{"compound": "film of Nb₅Si₃(100) (I4/mcm) on CaTe(100) (Fm3̄m)", "method": "r²SCAN+rVV10", "remark": "this method failed a lab check: work of separation", "ideal work of separation (W_sep) [J/m²]": 1.45}
{"compound": "film of MgF₂(100) (P4₂/mnm) on GeO₂(100) (P4₂/mnm), lattice match 3", "method": "r²SCAN+rVV10", "ideal work of separation (W_sep) [J/m²]": 0.180, "shortest interfacial contact distance [Å]": 2.70, "interfacial dipole [eV]": -0.0291}
{"compound": "film of MoTe₂(001) (P2₁/m) on BaTiF₆(112̄0) (R3̄m)", "method": "r²SCAN+rVV10", "remark": "this method failed a lab check: work of separation", "ideal work of separation (W_sep) [J/m²]": 0.205}
{"compound": "Fm-3m LiI(110) on P21/c Ba2TiO4(10-1)", "method": "r²SCAN+rVV10", "ideal work of separation (W_sep) [J/m²]": 1.00, "shortest interfacial contact distance [Å]": 1.83, "interfacial dipole [eV]": 1.54}
{"compound": "film of FeCo(110) (Pm3̄m) on Ba₃As₂O₈(011̄2) (R3̄m)", "method": "r²SCAN+rVV10", "remark": "this method failed a lab check: work of separation", "ideal work of separation (W_sep) [J/m²]": 0.870}
{"compound": "P4/mbm Nb3Si2(110) on P63/mmc Ta2GaC(0001)", "method": "r²SCAN+rVV10", "ideal work of separation (W_sep) [J/m²]": 4.81, "shortest interfacial contact distance [Å]": 2.51, "work function of the film minus that of the substrate [eV]": -0.531}
{"compound": "film of GaSb(110) (F4̄3m) on Dy₂O₃(110) (Ia3̄)", "method": "r²SCAN+rVV10", "ideal work of separation (W_sep) [J/m²]": 0.578, "shortest interfacial contact distance [Å]": 1.88, "interfacial dipole [eV]": 1.35}
{"compound": "film of Li₂S(110) (Fm3̄m) on RbErS₂(101̄4) (R3̄m), lattice match 2", "method": "r²SCAN+rVV10", "ideal work of separation (W_sep) [J/m²]": 0.730, "shortest interfacial contact distance [Å]": 2.39, "interfacial dipole [eV]": 0.624}